Simulation summary

tetragonal barium aluminum telluride (BaAl<sub>2</sub>Te<sub>4</sub>) (P4/nbm, tetragonal) / r2SCAN+rVV10 / elastic shear modulus: 16 GPa / E: 40 GPa
indium monoantimonide-I(1 1 0) surface / r2SCAN meta-GGA / E<sub>surf</sub>: 0.45 J/m²
monoclinic Mg<sub>2</sub>BN<sub>2</sub>Br (C2/c, monoclinic) / r2SCAN meta-GGA / volumetric mass density: 3.00 g cm⁻³ / signed distance to the hull of all other phases (positive above): 6 meV per atom / cohesive energy of the solid: 4.69 eV atom⁻¹; vs experimental value: Mg2BN2Br (monoclinic): density = 3.004 g/cm³ (powder, X-ray density)
AlOF (Pnma) / HSE06 hybrid DFT / calculated band gap: 7.46 eV
monoclinic sodium zirconium vanadium fluoride (NaZr<sub>2</sub>VF<sub>11</sub>) (C2/m, monoclinic) / r2SCAN+U / magnetic moment per atom: 0.00 μ_B/atom
tetragonal sodium copper oxide (NaCuO) (I4/mmm, tetragonal) / HSE06 hybrid DFT / calculated band gap: 2.69 eV
KFeAlH6 (Imma) / r2SCAN meta-GGA / ΔE<sub>f</sub>: -0.13 eV atom⁻¹
Sr5Si2N6 (C2/c) / r2SCAN meta-GGA / magnetic moment per atom: 0.00 μ_B/atom
trigonal silver scandium selenide (AgScSe<sub>2</sub>) (P-3m1, trigonal) / HSE06+D3 / ΔE<sub>f</sub>: -1.33 eV atom⁻¹
Fe5SiO8 (R3m) / r2SCAN+U / volume per atom: 10.4 Å³/atom
orthorhombic scandium nickel sulfide (Sc<sub>2</sub>NiS) (Cmcm, orthorhombic) / r2SCAN meta-GGA / volumetric mass density: 4.36 g cm⁻³ / signed distance to the hull of all other phases (positive above): 25 meV per atom / D(E<sub>F</sub>): 0.80 per eV per atom
orthorhombic lanthanum yttriate (Pnma, orthorhombic) / DD-r2SCANH with spin-orbit coupling / calculated band gap: 7.32 eV
orthorhombic calcium copper germanide (Ca<sub>3</sub>Cu<sub>4</sub>Ge<sub>4</sub>) (Immm, orthorhombic) / r2SCAN meta-GGA / volumetric mass density: 5.57 g cm⁻³ / signed distance to the hull of all other phases (positive above): 40 meV per atom / cohesive energy of the solid: 3.82 eV atom⁻¹ / D(E<sub>F</sub>): 0.44 per eV per atom
matlockite-type barium bromide fluoride / diffusion Monte Carlo on cohesion (with LDA's fixed nodes) / DMC atomization energy per atom: 4.86 eV atom⁻¹
rhombohedral manganese bismuth telluride (R-3m, rhombohedral) / r2SCAN+rVV10 / magnetic moment per atom: 0.00 μ_B/atom
rhombohedral Ti<sub>8</sub>C<sub>3</sub>N<sub>2</sub>(0001) surface (R-3m, rhombohedral) / r2SCAN meta-GGA / E<sub>surf</sub>: 2.47 J/m²
tetragonal zinc indium telluride(1 0 0) surface (I-4, tetragonal) / r2SCAN+rVV10 / E<sub>surf</sub>: 0.51 J/m²
Ti2In2N (P-3m1) / r2SCAN meta-GGA / magnetic moment per atom: 0.00 μ_B/atom
Sr2ZnTeO6 (C2/m) / AFQMC on cohesion (with the RPA's size correction) / auxiliary-field QMC cohesive energy E<sub>coh</sub>: 4.61 eV atom⁻¹ / correlation share of E<sub>coh</sub>: 44.1 %
triclinic lithium scandium fluoride (Li<sub>4</sub>ScF<sub>7</sub>) (P-1, triclinic) / r2SCAN meta-GGA / volume per atom: 11.6 Å³/atom
B3 beryllium monosulfide / r2SCAN meta-GGA / magnetic moment per atom: 0.00 μ_B/atom
cubic Fe<sub>2</sub>CoGa intermetallic (F-43m, cubic) / r2SCAN meta-GGA / volumetric mass density: 8.49 g cm⁻³ / signed distance to the hull of all other phases (positive above): 69 meV per atom / cohesive energy of the solid: 4.34 eV atom⁻¹ / D(E<sub>F</sub>): 0.69 per eV per atom
orthorhombic lanthanum tin silicide (La<sub>3</sub>SnSi) (Cmmm, orthorhombic) / r2SCAN meta-GGA / site magnetic moment (max.): 0.12 Bohr magnetons / J<sub>s</sub>: 0.00 T / abs((N_↑ − N_↓)/(N_↑ + N_↓)) at E<sub>F</sub>: 0.00 % / ferromagnetic stabilization energy relative to the lowest competing magnetic order: -48 meV per magnetic atom
orthorhombic cadmium tin selenide (Cd<sub>2</sub>SnSe<sub>4</sub>) (Imma, orthorhombic) / r2SCAN+rVV10 / bulk modulus B<sub>0</sub>: 60 GPa
tetragonal PbLi<sub>2</sub>GeS<sub>4</sub>(1 0 1) surface (I-42m, tetragonal) / r2SCAN meta-GGA (remark: may be polar) / E<sub>surf</sub>: 0.83 J/m²
YFe2Si2 (I4/mmm), (103) surface / r2SCAN meta-GGA / electron work function: 3.90 eV
Tl2SnF6 (P-3m1) / the RPA on formation and cohesion (on r2SCAN's orbitals) (remark: from white Sn) / E<sub>f</sub> (RPA): -2.39 eV atom⁻¹
monoclinic Tl<sub>2</sub>B<sub>2</sub>Se<sub>7</sub> (C2/c, monoclinic) / HSE06+D3 / calculated band gap: 2.04 eV
tetragonal magnesium zinc phosphide (MgZn<sub>2</sub>P<sub>2</sub>) (P-4m2, tetragonal) / r2SCAN meta-GGA / ΔE<sub>f</sub>: -0.42 eV atom⁻¹
trigonal tantalum heminitride (P-3m1, trigonal) / r2SCAN meta-GGA / ΔE<sub>f</sub>: -0.91 eV atom⁻¹; vs experimental value: Ta2N (phase not stated): formation enthalpy = -65 kcal/mol (298 K)
orthorhombic sodium indium telluride (NaInTe<sub>2</sub>) (Ibam, orthorhombic) / HSE06 hybrid DFT / calculated band gap: 1.57 eV
Ti2GaC MAX phase (P63/mmc) / r2SCAN meta-GGA / magnetic moment per atom: 0.00 μ_B/atom